Calculated properties

Ag$_6$SO$_6$ (R-3) | r²SCAN (remark: doubtful: the gap is so narrow that the bands may be inverted) | hole mass (harmonic mean over directions) 1.570 m_e
C$_4$H$_4$Cl$_2$ (P-1), under 1.5 GPa pressure | PBEsol+D3 | hole mass (harmonic mean over directions) 2.850 m_e
BaAgCuSe$_2$ (Cmme) | LDA | hole mass (harmonic mean over directions) 0.502 m_e
C$_{10}$H$_{18}$Br$_2$N$_4$S$_2$Sn (P-1) | r2SCAN+D3(BJ) (remark: doubtful) | hole mass (harmonic mean over directions) 3.795 m_e
Au$_3$CuS$_2$ (I4$_1$/amd) | LAK | hole mass (harmonic mean over directions) 0.240 m_e
NaGaCl3Br (Cm), -3.6% uniaxial strain along [010] | GGA-PBEsol (remark: doubtful) | hole mass (harmonic mean over directions) 1.862 m_e
Al$_2$SnTe (I-42d), lattice fixed to that of Al$_2$SnSe | r²SCAN | hole mass (harmonic mean over directions) 0.316 m_e | shear modulus (Hill average) 27.00 GPa | Young's modulus (Hill average) 72.58 GPa | elastic constant C11 98.99 GPa | elastic constant C12 68.49 GPa
LaNa$_2$BiS$_4$ (P-1), uniaxial strain ∥ [001]: -3% | r²SCAN | hole mass (harmonic mean over directions) 1.036 m_e | energy relative to the unstrained cell 4.810 meV/atom | uniaxial stress, positive in tension -2.139 GPa
SrNiYTaO6 (F-43m) | PBEsol+SOC (remark: doubtful) | hole mass (harmonic mean over directions) 0.766 m_e
ordered Cd$_{0.2}$Zn$_{0.8}$Se$_{0.6}$Te$_{0.4}$ (Cm), +0.8% isotropic strain within the (001) plane | LDA (remark: doubtful) | hole mass (harmonic mean over directions) 0.150 m_e
tetragonal CHN (I4mm) | MS-PBEl (remark: doubtful) | hole mass (harmonic mean over directions) 3.145 m_e
Li$_5$NBr$_2$ (Immm) | TASK (remark: doubtful) | hole mass (harmonic mean over directions) 4.680 m_e
BaLi4As2 (R-3m) | r²SCAN | hole mass (harmonic mean over directions) 0.435 m_e
C$_2$As$_2$F$_{12}$N$_2$Te$_4$ (P2$_1$/c), under 8 GPa pressure | rev-vdW-DF2 (remark: doubtful) | hole mass (harmonic mean over directions) 1.320 m_e
LiNb$_{13}$O$_{33}$ (C2/m), +1.5% [100]/[010] shear strain | r2SCAN+D3(BJ) (remark: doubtful: the cells may differ in a second way, such as a distortion that only some of them made, so their differences needn't come from the stated change) | hole mass (harmonic mean over directions) 7.733 m_e | energy relative to the unstrained cell 0.130 meV/atom
r-BN (R3m), under 3 GPa pressure | r2SCAN+rVV10 (remark: doubtful) | hole mass (harmonic mean over directions) 0.906 m_e
Be2Si2P3Sb (C2) | r²SCAN | hole mass (harmonic mean over directions) 0.301 m_e | shear modulus (Hill average) 66.52 GPa | Young's modulus (Hill average) 159.3 GPa | Poisson's ratio (Hill average) 0.197 | longitudinal speed of sound in a polycrystal 7.359 km/s
Ca2CdO3 (P-3m1), on the lattice of Ca2MgO3 | r²SCAN | hole mass (harmonic mean over directions) 0.791 m_e | shear modulus (Hill average) 84.63 GPa | Young's modulus (Hill average) 221.7 GPa | elastic constant C11 310.4 GPa | elastic constant C12 133.6 GPa
CsSrCO$_3$F (P-6m2), -3% isotropic strain within the (11-20) plane | r²SCAN (remark: doubtful) | hole mass (harmonic mean over directions) 2.099 m_e
K$_2$CP$_2$ (C2/m) | optB86b-vdW (remark: doubtful) | hole mass (harmonic mean over directions) 1.297 m_e
Sr2UPbO6 (Fm-3m) | HSE06 (remark: doubtful) | hole mass (harmonic mean over directions) 2.238 m_e
skippenite (Bi2Se2Te) (R-3m), +1.5% biaxial strain in the (11-20) plane | rev-vdW-DF2 | hole mass (harmonic mean over directions) 0.228 m_e | energy relative to the unstrained cell 2.685 meV/atom | mean in-plane stress, positive in tension 0.914 GPa
BaCu$_2$TiS$_4$ (I222), under 1.5 GPa pressure | N12 | hole mass (harmonic mean over directions) 0.453 m_e
Cd$_2$ZnSSe$_2$ (Cmc2$_1$), uniaxial strain ∥ [100]: +1.2% | vdW-DF-cx | hole mass (harmonic mean over directions) 0.286 m_e